Simulation summary

Compound; Space group; Case; Theory; Remark; Result
amorphous oxide of In and Ga in the atomic ratio 2:1; -; "O atom (bonded to 3 In and 1 Ga; 2.65 Å from the defect) at an O vacancy holding one H (charge -1; as H on metal; the missing O was bonded to 2 In and 1 Ga; nearest metals In at 1.6 Å, Ga at 1.8 Å, In at 2.2 Å, In at 3.5 Å and In at 3.5 Å)"; DFT (r2SCAN); "not checked against measurements; a learned potential made the glass; it may ionize in a larger cell; metals trap two of the electrons, and in HSE06 such forms are almost never as stable as charge +1; without the cell's charged background, about 0.2 eV higher per unit of positive charge; with the core hole its sign may differ"; "initial-state O 1s binding-energy shift (relative to its element's mean in the defect-free film) -0.28 eV; initial-state O 1s binding-energy shift (relative to the same atom without the defect) -0.24 eV"
OsAl; Pm-3m; antisite disorder, long-range order parameter 0.75, where 1 is ordered and 0 random, begun with parallel moments, atoms at rest, averaged over directions, two spin channels in parallel; r2SCAN + Kubo-Greenwood on PBEsol geometries; "not checked against measurements; spin mixing could raise it; spin-orbit coupling, which is left out, would probably raise it; some moments ended antiparallel, which may not be the lowest order; this functional tends to overestimate metals' moments; relaxed without spin"; residual resistivity 153 μΩ cm
cubic GaP; -; defect pair of a Zn-for-Ga substitution and a Zn-for-Ga substitution, charge -1, spin 1/2, about C2v symmetry, nucleus: P with 4 Ga at 2.36 to 2.38 Å, 7.7 Å from the atom with the most spin, mean of 2 alike; r2SCAN on HSE06 geometries; probably depends on the cell's size; net spin on the atom (in its Voronoi cell) 0.026 electrons
3C-SiC; F-43m, No. 216; defect pair of an Al-for-Si substitution and antisite C on the Si sublattice, most stable geometry for each charge state; hybrid DFT (HSE06); not checked against measurements; "change in formation energy at a hydrostatic volume change of +1.5% (charge +1, Fermi level at the valence band top) 56 meV; change in formation energy at +1% strain under uniaxial stress along [110] in the most favourable orientation (charge +1, Fermi level at the valence band top) 18 meV"
I-modified Cu(111) (4.6 I nm⁻² added to the bare surface); -; recoil ejection of CuI from the surface, CuI with its shared ligands kicked outward normal to the surface, its Cu bonded to 9 surface Cu atoms and its I atoms making 2 bonds to surface Cu, Cu 2.22 Å under the uppermost atom, 0.66 nm², 0 K, one run at 6.109 eV recoil; r2SCAN molecular dynamics; -; "force pulling the CuI back (at 22.85 fs) 1.45 eV/Å; force pulling the CuI back (at 46 fs) 1.47 eV/Å; force pulling the CuI back (at 65.97 fs) 1.44 eV/Å; force pulling the CuI back (at 91.13 fs) 1.37 eV/Å; force pulling the CuI back (at 124.14 fs) 1.08 eV/Å; force pulling the CuI back (at 150.96 fs) 0.82 eV/Å"
amorphous In-Ga-Zn oxide (In:Ga:Zn = 10:1:1); -; "O atom (neighbours In at 2.04 Å (which has 5 O), In at 2.11 Å (5 O), In at 2.14 Å (5 O); 2.62 Å from the defect) at an O vacancy (charge +2; the missing O was bonded to 4 In; nearest metals In at 2.1 Å, In at 2.4 Å, In at 2.4 Å, In at 2.7 Å and In at 3.6 Å)"; r2SCAN with a full core hole; "such values missed their lab check; a learned potential made the glass"; "shift of the onset of the O K-edge absorption (relative to the same atom without the defect) -0.22 eV; shift of the centroid of the O K-edge absorption (relative to the same atom without the defect) 0.08 eV"
Na adatom on a free-standing 1H-MoS2 monolayer with a nearest-neighbour S divacancy in the top layer; -; binding site reached from above the sheet; r2SCAN+rVV10; -; shortest Na-S distance 3.02 Å
fivefold site on the (100) surface of ScF3; -; ligand transfer F* + GaCl3 → Cl* + GaFCl2, which hands Cl to a top Sc atom (originally bonded to 5 F), surface unit cell of 1.62 nm²; ωB97M-V//r2SCAN+rVV10; "r2SCAN+rVV10 missed its lab check on barriers; no saddle was found"; activation barrier (from the adsorbed state) 2.56 eV